DFT results

- TlSi3As3 in Pbam: r2SCAN+rVV10 mean Bader charge (Tl) 0.49 e, mean Bader charge (Si) 0.77 e, mean Bader charge (As) -0.94 e
- RaAu₂O₄ in I4₁/a: r2SCAN meta-GGA mean Bader charge (Ra) 1.68 e, mean Bader charge (Au) 1.14 e, mean Bader charge (O) -0.99 e
- C₁₉H₁₃ClO in Pc: r2SCAN+rVV10 mean Bader charge (C) 0.03 e, mean Bader charge (H) 0.07 e, mean Bader charge (O) -1.20 e, mean Bader charge (Cl) -0.27 e
- AgCO₂N₃ in Pbcm: r2SCAN meta-GGA mean Bader charge (Ag) 0.69 e, mean Bader charge (C) 1.77 e, mean Bader charge (O) -0.50 e, mean Bader charge (N) -0.49 e
- Zr₂Zn in Cmcm: r2SCAN meta-GGA mean Bader charge (Zr) 0.61 e, mean Bader charge (Zn) -1.23 e
- BiCu₃O₄ in Pm-3n: r2SCAN+U mean Bader charge (Bi) 1.95 e, mean Bader charge (Cu) 0.91 e, mean Bader charge (O) -1.17 e
- ZrNiSi₂ in Cmcm: r2SCAN meta-GGA mean Bader charge (Zr) 1.59 e, mean Bader charge (Ni) -1.22 e, mean Bader charge (Si) -0.19 e
- C₁₂H₁₄Cl₂N₂Zn in C2/c: r2SCAN+rVV10 mean Bader charge (N) -1.22 e, mean Bader charge (H) 0.17 e, mean Bader charge (Zn) 1.18 e, mean Bader charge (C) 0.02 e, mean Bader charge (Cl) -0.70 e
- hexagonal CsCdCl₃ in P6₃/mmc: r2SCAN+rVV10 mean Bader charge (Cs) 0.88 e, mean Bader charge (Cd) 1.22 e, mean Bader charge (Cl) -0.70 e
- CaHfSb in P4/nmm: r2SCAN+rVV10 mean Bader charge (Ca) 1.35 e, mean Bader charge (Hf) 0.54 e, mean Bader charge (Sb) -1.88 e
- Na₂MnCrTe₄ in P2/m: r2SCAN+rVV10 mean Bader charge (Na) 0.84 e, mean Bader charge (Mn) 0.99 e, mean Bader charge (Cr) 1.07 e, mean Bader charge (Te) -0.93 e
- ErNiSi₂ in Cmcm: r2SCAN meta-GGA mean Bader charge (Er) 1.62 e, mean Bader charge (Ni) -1.04 e, mean Bader charge (Si) -0.29 e
- RaPa₂S₆ in P-31m: r2SCAN+rVV10 mean Bader charge (Ra) 1.62 e, mean Bader charge (Pa) 2.37 e, mean Bader charge (S) -1.06 e
- AlTa2Te4 in P21/c: r2SCAN+rVV10 mean Bader charge (Al) 1.15 e, mean Bader charge (Ta) 1.00 e, mean Bader charge (Te) -0.78 e
- C₄H₂Cl₂O₃ in P-1: r2SCAN+rVV10 mean Bader charge (C) 0.77 e, mean Bader charge (H) 0.39 e, mean Bader charge (O) -1.17 e, mean Bader charge (Cl) -0.16 e
- V6RhAu in Pm-3: r2SCAN meta-GGA mean Bader charge (V) 0.67 e, mean Bader charge (Rh) -1.99 e, mean Bader charge (Au) -2.06 e
- BaPd12Si6 in R-3m: r2SCAN meta-GGA mean Bader charge (Ba) 1.40 e, mean Bader charge (Pd) -0.51 e, mean Bader charge (Si) 0.79 e
- K₄NiO₄ in P4₂/nmc: r2SCAN+U mean Bader charge (K) 0.82 e, mean Bader charge (Ni) 1.44 e, mean Bader charge (O) -1.18 e
- NbNi5Zn4 in P4/mmm: r2SCAN meta-GGA mean Bader charge (Nb) 0.84 e, mean Bader charge (Ni) -0.34 e, mean Bader charge (Zn) 0.22 e
- RhPd₁₂Pt₃ in P4/mmm: r2SCAN meta-GGA mean Bader charge (Rh) 0.13 e, mean Bader charge (Pd) 0.05 e, mean Bader charge (Pt) -0.23 e
- MgTa₃Ru₄ in I4/mmm: r2SCAN meta-GGA mean Bader charge (Mg) 1.60 e, mean Bader charge (Ta) 1.23 e, mean Bader charge (Ru) -1.32 e
- Nb₃NiC in Cmcm: r2SCAN meta-GGA mean Bader charge (Nb) 1.11 e, mean Bader charge (Ni) -1.39 e, mean Bader charge (C) -1.95 e
- LaScPt₂Cu in I-4m2: r2SCAN meta-GGA mean Bader charge (La) 1.60 e, mean Bader charge (Sc) 1.61 e, mean Bader charge (Pt) -1.49 e, mean Bader charge (Cu) -0.24 e
- NaIn₂PuBr₆ in R3: r2SCAN+U mean Bader charge (Na) 0.88 e, mean Bader charge (In) 0.76 e, mean Bader charge (Pu) 1.95 e, mean Bader charge (Br) -0.72 e